First-principles data

LiNb6Cl19 [Pmma], Nb vacancy, site 4j at 0.19 0.5 0.28, in the growth that favours it most | r²SCAN+rVV10 with HSE06 band edges (remark: further charges may be stable) | formation energy with the Fermi level at midgap 0.77 eV